Computed values

With r2SCAN+rVV10, we obtain for monoclinic zirconium silver arsenide (Zr2Ag9As5) [P2_1/m, #11] (non-spin-polarized) an E_f of -0.30 eV per atom.